First-principles data

compound & symmetry & system & theory & remark & result & measured \\
\hline
AlCu & P4/mmm & - & r2SCAN & - & K$_{0}$ 129 GPa & - \\
AuInS$_{2}$ & - & ultrathin sheet, with the lattice vectors of AuInSe$_{2}$ & WC & doubtful & DOS near E$_{F}$ (about ±0.2 eV) 0.137 states/eV per atom & - \\
SnCr$_{3}$O$_{7}$ & P2$_{1}$/m & - & PBE+U & - & atomic volume 11.5 A^3/atom & - \\
TlI & - & ultrathin sheet & PBE & - & harmonic mean of the directional hole effective masses 0.344 m₀ & - \\
ZrGeO$_{4}$ & P-4m2 & at 6 gigapascals & HSE06@PBE & - & calculated bandgap energy 2.66 eV & - \\
face-centered cubic Ag & - & at 3 gigapascals & PBEsol & - & DOS near E$_{F}$ (about ±0.2 eV) 0.258 states/eV per atom; average electron speed at the Fermi level 14.33 10⁵ m/s; m.p. 1357 K & Ag (fcc, Fm-3m) at ambient pressure: melting point 1235.1 K \\
CoFe & R-3m & - & PBEsol & doubtful & DOS near E$_{F}$ (about ±0.2 eV) 1.110 states/eV per atom; spin polarization near the Fermi level -54.58 % & - \\
LiSrGaP$_{2}$ & I-4m2 & ε_[110] = +1%, uniaxial & PBE & - & calculated bandgap energy 0.72 eV & - \\